Computed values

amorphous InGaZnO4 (cooled at 270 K/ps), O atom (bonded to 1 In, 1 Ga and 2 Zn; to 1 In, 1 Ga and 1 Zn without the defect; 3.74 Å from the defect) at interstitial H (charge -1; as a hydroxyl; nearest metals Zn at 2.4 Å, Zn at 2.5 Å, Ga at 2.5 Å, Zn at 2.9 Å and Zn at 3.1 Å) by r2SCAN meta-GGA (remark: not checked against measurements; a learned potential made the glass; metals trap two of the electrons, and in HSE06 such forms are almost never as stable as charge +1; without the cell's charged background, about 0.2 eV higher per unit of positive charge; with the core hole its sign may differ) => initial-state oxygen 1s core-electron binding energy minus its mean value in the film without defects 0.09 eV, O 1s BE shift (initial state only, same atom, defective minus pristine) 0.42 eV